First-principles data

Crystal & Symmetry & System & Theory & Computed smallest direct gap [eV] \\
\hline
PbTe$_{2}$Zn & P3m1 & 2D slab, 1-layer slab & rVV10 & 1.278 \\